| Formula | Case | Functional | Remark | Result |
|---|---|---|---|---|
| Si(001)-(2×1):Cl at an in-plane strain of −1.5% | reaction SiH4(g) + Cl* → H* + SiH3Cl(g) (exchange with a surface group; the two bonds swap partners) at a surface Si atom, 2.29 nm² simulation cell | transition-state theory on ωB97M-V//r2SCAN+rVV10 | not checked against measurements | log10 of the rate in s⁻¹ per unoccupied site for gas-phase reactant at 1 Torr crossing the barrier at 400 °C -9.3; log10 of the rate in s⁻¹ per unoccupied site for gas-phase reactant at 1 Torr crossing the barrier at 600 °C -6.4; log10 of the rate in s⁻¹ per unoccupied site for gas-phase reactant at 1 Torr crossing the barrier at 800 °C -4.6; log10 of the rate in s⁻¹ per unoccupied site for gas-phase reactant at 1 Torr crossing the barrier at 1000 °C -3.3 |
| α-cristobalite SiO₂(101) surface with a single-silanol density of 4.9 nm⁻² | reaction O-Ru(EtCp)* + O3 → O-Ru(EtCpO3)* (oxidant's insertion; following O-H* + Ru(EtCp)(dmpd) → O-Ru(EtCp)* + Hdmpd; the grafted Ru is bonded to one O and one OH of the surface; dmpd = 2,4-dimethylpentadienyl), 1.63 nm² simulation cell | transition-state theory on HSE06-D3(BJ)//r2SCAN+rVV10 | not checked against measurements; a spin crossing wasn't calculated; its electronic state is in doubt; one determinant describes ozone poorly | log10 of the rate in s⁻¹ per unoccupied site for gas-phase reactant at 1 Torr crossing the barrier at 200 °C 2.7; log10 of the rate in s⁻¹ per unoccupied site for gas-phase reactant at 1 Torr crossing the barrier at 300 °C 2.6; log10 of the rate in s⁻¹ per unoccupied site for gas-phase reactant at 1 Torr crossing the barrier at 400 °C 2.6 |